With DFT-r2SCAN, we obtain for CrTa17N9 in Cm a maximum local moment m_max of 2.29 μB and an energy advantage of parallel spin alignment over the best alternative arrangement of -53 meV per magnetic atom.

With DFT-r2SCAN, we obtain for the (10-17) surface of NaMoO2 in R-3m an E_surf of 0.2 J/m^2.

With DFT-r2SCAN, we obtain for Cr3Ni3Pd in P63/mmc a maximum local moment m_max of 3.16 μB, a magnetization of 0.66 T, an unsigned degree of spin polarisation at EF of 15 % and an energy advantage of parallel spin alignment over the best alternative arrangement of -105 meV per magnetic atom.

Calculations on the (001) surface of Hf2Si in Pnma with DFT-r2SCAN yield an E_surf of 1.9 J/m^2.

Calculations on Ba5LaNb8O30Ru2 in P4/m with DFT-r2SCAN yield a maximum local moment m_max of 0.46 μB, a magnetization of 0.00 T, an unsigned degree of spin polarisation at EF of 0.00 % and an energy advantage of parallel spin alignment over the best alternative arrangement of -5 meV per magnetic atom.

Calculations on CCu2Se3 in Imma with r2SCAN+rVV10 yield a computed energy gap of 0.0 eV.

Calculations on Co4HfMn3 in Im-3m with DFT-r2SCAN yield an E_f of -0.2 eV atom⁻¹.

With DFT-PBEsol, we obtain for Fe4Si2Zr in P42/mnm an E_f of -0.6 eV atom⁻¹.

Calculations on Lu2O5Zn2 in C2/m with DFT-r2SCAN yield a ρ_calc of 7.67 g/cm^3, a decomposition energy (negative if stable) of 129 meV atom⁻¹ and an atomization energy per atom of 5.61 eV atom⁻¹.

With r2SCAN+U, we obtain for IrNi2O5 in P21/c an E_f of -1.0 eV atom⁻¹.

Calculations on CoPdZrO6 in P2/c with r2SCAN+U yield a mean atomic volume of 11 Å^3/atom.

Calculations on Bi2Ir3Ta3 in P21/c with r2SCAN+rVV10 yield an E_f of -0.4 eV atom⁻¹.

Calculations on Cu4SnTe4 in R3m with r2SCAN+rVV10 yield a ρ_calc of 6.44 g/cm^3, a decomposition energy (negative if stable) of 57 meV atom⁻¹, an atomization energy per atom of 3.41 eV atom⁻¹ and an electronic density of states at the Fermi level N(EF) of 0.13 per eV per atom.

Calculations on NaCo(CO3)2 in R-3 with r2SCAN+U yield an energy required to liberate one O2 molecule of 0.59 eV per molecule and a mass of O2 liberated in step 1 per unit mass of starting material of 4.0 %.

With r2SCAN+rVV10, we obtain for Cd2PCl in P-4m2 a total magnetic moment per atom of 0.0 Bohr magnetons per atom.

With DFT-r2SCAN, we obtain for Fe4MnO24Sc3Y8 in Cc a ρ_calc of 5.40 g/cm^3, a decomposition energy (negative if stable) of 22 meV atom⁻¹ and an atomization energy per atom of 6.59 eV atom⁻¹.